Calculated properties

We ran DFT-PBE on Cs2PbCdCl6 in P4/mmm and found that its cell length a is 7.772 Å, its cell parameter along the c axis is 5.598 Å, its theoretical density is 3.920 g/cm³, its mean nearest-neighbour distance is 2.931 Å and its average nearest-neighbor distance around Cl (CN = 2) is 2.765 Å.
We ran PBE+D3(BJ) on ordered TaW<sub>0.5</sub>Mo<sub>0.5</sub>S<sub>4</sub> in P1 and found that its cell length a is 3.232 Å, its b lattice parameter is 5.608 Å and its cell parameter along the c axis is 12.39 Å.
When the point defect Ti<sub>Sc</sub> (site 1 of 2) in ordered Sc<sub>0.6</sub>In<sub>0.4</sub>N in C2/m (16.7% Ti) is calculated with DFT-PBE, the cell length a is 10.74 Å, the b lattice parameter is 3.245 Å, the cell parameter along the c axis is 7.918 Å, the average nearest-neighbor distance at the 6-coordinate dopant site is 2.195 Å and the per-atom volume change ΔV/V<sub>0</sub> is -1.343 %.
When Zn<sub>2</sub>CdO<sub>3</sub> in P3m1 is calculated with DFT-PBE, the cell length a is 3.361 Å and the cell parameter along the c axis is 8.432 Å.
When Ga<sub>3</sub>ScMg<sub>2</sub>O<sub>8</sub> in Cm is calculated with DFT-PBE, the cell length a is 17.05 Å, the b lattice parameter is 3.285 Å and the cell parameter along the c axis is 5.700 Å.
When the point defect Zn<sub>Ga</sub> in ordered In<sub>0.5</sub>Ga<sub>0.25</sub>Al<sub>0.25</sub>N in P2<sub>1</sub> (1 in 4) is calculated with DFT-PBEsol, the cell length a is 6.634 Å, the b lattice parameter is 5.380 Å, the cell parameter along the c axis is 6.727 Å, the average nearest-neighbor distance at the 4-coordinate dopant site is 2.044 Å and the per-atom volume change ΔV/V<sub>0</sub> is 0.277 %.
When Ga substituting for Si (site 1 of 8) in Ti7PtSi8 in Pm (1 in 16) is calculated with DFT-PBE, the cell length a is 6.492 Å, the b lattice parameter is 3.705 Å, the cell parameter along the c axis is 9.977 Å, the average nearest-neighbor distance at the 9-coordinate dopant site is 2.650 Å and the per-atom volume change ΔV/V<sub>0</sub> is 0.629 %.
We ran DFT (r2SCAN) on the point defect O<sub>N</sub> (next to 6 Hf) in ordered Hf<sub>1.5</sub>Zr<sub>0.5</sub>CN in Pmm2 (25% O) and found that its cell length a is 3.253 Å, its b lattice parameter is 4.579 Å, its cell parameter along the c axis is 6.538 Å, its average nearest-neighbor distance at the 6-coordinate dopant site is 2.380 Å and its per-atom volume change ΔV/V<sub>0</sub> is 0.310 %.
We ran PBE+D3(BJ) on MoAsI in R3m and found that its cell length a is 3.404 Å, its cell parameter along the c axis is 19.05 Å, its theoretical density is 7.758 g/cm³, its mean nearest-neighbour distance is 2.621 Å and its average layer-to-layer distance is 6.352 Å.
We ran PBE+D3(BJ) on As substituting for Te (3-fold site) in Sb2STe2 in R3m (25% As) and found that its cell length a is 4.056 Å, its cell parameter along the c axis is 28.23 Å, its average nearest-neighbor distance at the 3-coordinate dopant site is 2.733 Å and its per-atom volume change ΔV/V<sub>0</sub> is -5.728 %.
When the point defect Sc<sub>Ba</sub> in Ba<sub>2</sub>FeNbO<sub>6</sub> (BFN) in P4/mmm (1 in 6) is calculated with DFT-PBEsol (remark: not the ground state), the cell length a is 3.973 Å, the cell parameter along the c axis is 8.226 Å, the average nearest-neighbor distance at the 12-coordinate dopant site is 2.696 Å and the per-atom volume change ΔV/V<sub>0</sub> is -0.368 %.
When an ultrathin sheet of TaS<sub>2</sub> (tantalum(IV) sulfide) is calculated with DFT-PBEsol, the cell length a is 3.297 Å, the mean nearest-neighbour distance is 2.460 Å, the distance between the outermost atomic planes is 3.116 Å and the average nearest-neighbor distance around Ta (CN = 6) is 2.460 Å.